Computed values

1. monoclinic HfO2, Os atom occupying a Hf lattice site, spin magnetic moments of 1 and 0 μB in charge states -1 and -2, respectively: HISS (remark: such values missed their lab check) relaxation energy in charge state -1, from the equilibrium geometry of charge state -2 1.18 eV, Huang–Rhys factor S for relaxation in charge state -1 from the geometry of charge state -2 34, effective vibrational quantum ħΩ at charge -1 along the generalized coordinate Q between charge states -1 and -2 29 meV, relaxation energy in charge state -2, from the equilibrium geometry of charge state -1 1.02 eV, Huang–Rhys factor S for relaxation in charge state -2 from the geometry of charge state -1 32, effective vibrational quantum ħΩ at charge -2 along the generalized coordinate Q between charge states -1 and -2 26 meV